DFT results

When Fe1 Mn1 Si8 (Cmmm) is calculated with DFT (PBEsol), the ΔH_mix relative to FeSi4 (I4/mmm) and MnSi4 (I4/mmm) is 1.728 meV per atom, the ν (Hill average) is 0.272, the isotropic aggregate VP is 8.074 km/s, the polycrystalline shear wave velocity is 4.518 km/s and the ΘD (elastic) is 619.5 K.